Q: What does PBE+D3(BJ) give for the (11-20) surface of Cl4LaRb [R-3m] (7.6 Å slab)?
A: The calculated direct gap Eg,dir is 3.794 eV.

Task: estimate the LDA result for Ir2NbReTi4 [R-3m].
Answer: lattice parameter a 4.355 Å and c lattice constant 21.32 Å

Q: What does PBE+D3(BJ) give for a 2D sheet of PdPtSe2Te2 [Pm] (2-layer)?
A: The cleavage energy Ecl is 1.01 J/m^2.

Q: What does GW (G0W0 from PBEsol) give for rock-salt lead(II) telluride [Fm-3m]?
A: The calculated E_gap is 1.09 eV.
In experiments on it, the band gap is 0.29 eV (NaCl type, at L).

Task: estimate the PBE result for the neutral Va_{S} defect (next to 4 Al) in Al4CuInS8 [R3m] (pure-element reservoirs, 28-atom supercell).
Answer: ΔEf 3.66 eV

Q: What does PBEsol give for a neutral Y vacancy in YScO3 [P-1] (30-atom cell) (remark: doubtful: it relaxed to a cell whose proportions differ from the given one's by over 8%)?
A: The calculated largest energy gap near the Fermi level is 2.942 eV and the calculated electronic gap between occupied and empty levels is 0.261 eV.
Measurements on YScO3 (amorphous) find a band gap of 6.0 eV (film).

Q: What does revPBE give for the (11-20) surface of ordered Cd0.5Zn0.5Se [R3m] (8.1 Å slab)?
A: The ionisation energy is 5.59 eV.

Q: What does LDA give for a neutral W vacancy in NbWS3Se [P3m1] (24-atom cell, from the pure elements) (remark: doubtful: it includes the strain energy of another functional's geometry)?
A: The ΔEf is 5.40 eV.

Task: estimate the rVV10 result for Na3Y3Se5S [Cm] (remark: doubtful: it includes the strain energy of another functional's geometry).
Answer: E_f -1.78 eV per atom

Q: What does r²SCAN give for a neutral O vacancy (next to 2 Mo) in MoO3 [Pnna] (32-atom cell, Mo-rich)?
A: The ΔEf is 1.44 eV.

Q: What does LDA give for the (10-10) surface of CHf3N2 [P-3m1] (8.3 Å slab)?
A: The average DOS within approximately ±0.2 eV of the Fermi level is 0.341 states/eV per atom.

Task: estimate the r2SCAN+rVV10 result for 1T-tin(IV) selenide [P-3m1] (remark: doubtful: it includes the strain energy of another functional's geometry).
Answer: E_f -0.45 eV per atom
Measurements on it find a formation enthalpy of -124.7 kJ/mol (298 K).